DFT results

TASK on r2SCAN geometries predicts that In2O3 (Ia-3) with Sn on 6.25% of the In sites (1.9×10²¹ cm⁻³) (periodic array of neutral dopants, site beside 6 O, at the undoped r2SCAN lattice, site symmetry -3, no spin-orbit coupling) (remark: not checked against measurements; another form is close in energy, and other methods may prefer it) has a doping-induced shift of the lowest sublevel of the split valence band edge of -0.126 eV, a weight of the lowest split VBM level in the spectral function of 16 %, a valence band edge shift due to doping (second split component from the bottom) of -0.075 eV and a weight of the second-lowest split VBM level in the spectral function of 79 %.
r²SCAN gives InGaZnO4 in the R3m structure with 6.25% F occupancy of the O positions (dopant density 3.1×10²¹ cm⁻³) (crystal with Ga and Zn in separate layers, periodic array of neutral dopants, site beside 1 Ga and 3 Zn, at the undoped r2SCAN lattice, site symmetry 3m, no spin-orbit coupling) (remark: not checked against measurements; another form is close in energy, and other methods may prefer it) a doping-induced shift of the lowest sublevel of the split valence band edge of -0.994 eV, a weight of the lowest split VBM level in the spectral function of 8 %, a valence band edge shift due to doping (second split component from the bottom) of -0.276 eV and a weight of the second-lowest split VBM level in the spectral function of 70 %.
HSE06 on r2SCAN geometries predicts that tetragonal SnO2 (P42/mnm) with 6.25% of the Sn atoms replaced by P (1.7×10²¹ cm⁻³) (periodic neutral impurities, r2SCAN lattice of the undoped host, spin-orbit coupling neglected) (remark: not checked against measurements) has a doping-induced shift of the lowest sublevel of the split valence band edge of -0.385 eV, a weight of the lowest split VBM level in the spectral function of 8 %, a valence band edge shift due to doping (second split component from the bottom) of 0.142 eV and a weight of the second-lowest split VBM level in the spectral function of 87 %.
LAK on r2SCAN geometries predicts that InP (F-43m) with 6.25% of the P atoms replaced by Ge (1.2×10²¹ cm⁻³) (ordered neutral dopants, r2SCAN+rVV10 lattice parameters of the pristine host, spin-orbit coupling neglected) (remark: not checked against measurements) has a doping-induced shift of the lowest sublevel of the split valence band edge of -0.532 eV, a weight of the lowest split VBM level in the spectral function of 18 %, a valence band edge shift due to doping (second split component from the bottom) of 0.304 eV and a weight of the second-lowest split VBM level in the spectral function of 81 %.